DFT results

NbCrSe₄ (#10) by r²SCAN+rVV10 → C11 105 GPa, C12 20.4 GPa, C13 11.8 GPa, C22 101 GPa, C23 14.1 GPa, C33 41.5 GPa
Ta₅Y₁₁O₂₈ (#6) by HSE06 → computed band gap 1.93 eV
Bi₅Gd₃O₁₂ (#217) by r²SCAN → magnetization 0.24 T
SnAu₈Mg₂ (#71) by r²SCAN → mean atoms-in-molecules (AIM) basin volume for Mg 5.6 Å3, mean atoms-in-molecules (AIM) basin volume for Au 21.9 Å3, mean atoms-in-molecules (AIM) basin volume for Sn 16.3 Å3
Al₂Cu₄ZrCa (#187) by r²SCAN (remark: metallic, and in good metals electrons carry most of the heat) → bulk-to-shear modulus ratio 1.69, speed of sound (longitudinal) 5.16 km/s, speed of sound (transverse waves) 2.97 km/s, mean acoustic wave velocity 3.30 km/s, θD 384 K, minimum lattice thermal conductivity 0.95 W m-1 K-1
SnGa₂SrO₆ (#148) by r²SCAN → magnitude of the O quadrupole coupling constant 2.31 MHz, highest O NQR frequency 0.666 MHz
RuMgLa₂Ba (#123) by r²SCAN → C_abs/V of a small sphere in water (400–700 nm) 24 μm²/μm³, C_abs/V of a small sphere in water (700–1350 nm) 5.8 μm²/μm³
Mo₃WNbTa (#11) by r²SCAN → imaginary part of the dielectric constant due to interband transitions at 3 eV 20, imaginary part of the dielectric constant due to interband transitions at 5 eV 21
phosphorus pentafluoride (#87) by r²SCAN+rVV10 → heat of formation -2.70 eV/atom
Sn₆InBa₂ (#164) by r²SCAN → imaginary part of the dielectric constant due to interband transitions at 0.5 eV 92, imaginary part of the dielectric constant due to interband transitions at 0.75 eV 50, imaginary part of the dielectric constant due to interband transitions at 1 eV 30, imaginary part of the dielectric constant due to interband transitions at 1.25 eV 26, imaginary part of the dielectric constant due to interband transitions at 1.5 eV 25, imaginary part of the dielectric constant due to interband transitions at 2 eV 20
La₂PbS₄ (#122) by r²SCAN → S 3p orbital occupancy per atom 4.7, DOS-weighted average of E − E_VBM over occupied S 3p states -1.77 eV
AlTi₂B₆ (#191) by r²SCAN → reflectivity for light of wavelength 450 nm 52 %, reflectivity for light of wavelength 550 nm 52 %, reflectivity for light of wavelength 633 nm 53 %, reflectivity for light of wavelength 650 nm 53 %
V₂F₇ (#4) by r²SCAN+U → V 3d orbital occupancy per atom 2.8, DOS-weighted average of E − E_VBM over occupied V 3d states -4.12 eV, F 2p orbital occupancy per atom 5.5, DOS-weighted average of E − E_VBM over occupied F 2p states -5.46 eV
VNaCl₂F₄ (#12) by r²SCAN → energy separation ΔE to the next valence band 0.00 eV
CsPaF6 (R-3) by r²SCAN → heat of formation -3.87 eV/atom
CaLaRhGe2 (C2/m) by r²SCAN → imaginary part of the dielectric constant due to interband transitions at 0.5 eV 40, imaginary part of the dielectric constant due to interband transitions at 0.75 eV 32, imaginary part of the dielectric constant due to interband transitions at 1 eV 24, imaginary part of the dielectric constant due to interband transitions at 1.25 eV 18, imaginary part of the dielectric constant due to interband transitions at 1.5 eV 18, imaginary part of the dielectric constant due to interband transitions at 2 eV 14
SiPBr (#31) by r²SCAN+rVV10 → mean Bader charge on silicon atoms 2.19 e, mean Bader charge on phosphorus atoms -1.52 e, mean Bader charge on bromine atoms -0.67 e
KCo2F6 (C2/m) by r²SCAN+U → Co–F nearest-neighbor distance 1.97 Å, K–F nearest-neighbor distance 2.66 Å
GaCo₂Nb₂ (#127) by r²SCAN → largest on-site spin moment (sphere-integrated) 0.98 Bohr magnetons, mean spin splitting ⟨ΔEs⟩ of the filled bands (topmost 1 eV) 0.065 eV, mean spin-splitting energy over the first 1 eV of the unoccupied bands 0.092 eV, maximal spin polarization P of the charge current 8 %
AuPd₂Mg₆ (#136) by r²SCAN → shear modulus of elasticity 30.4 GPa, Young's modulus E 79.5 GPa, ν 0.31, mass density 5.69 g/cm³, bulk modulus 68.9 GPa, AU 0.81
TaCrSr₄O₈ (#65) by r²SCAN+U → mh* along b 5.0 m0, hole eff. mass (a direction) 9.4 m0, mh* along c 34 m0
SnBiNaS₃ (#11), tin-119 Mössbauer spectra by r²SCAN+rVV10 → Sn isomer shift relative to CaSnO₃ or SnO₂ 3.17 mm/s, quadrupolar splitting for Sn 1.16 mm/s, principal EFG component Vzz at the Sn site -13.7 ×10²¹ V/m², ηQ(Sn) 0.37
In₃Rh₄Zr₂ (#12) by r²SCAN → mean atoms-in-molecules (AIM) basin volume for Zr 13.3 Å3, mean atoms-in-molecules (AIM) basin volume for Rh 19.7 Å3, mean atoms-in-molecules (AIM) basin volume for In 17.5 Å3
Zn₇Pt (#225) by r²SCAN → heat of formation -0.18 eV/atom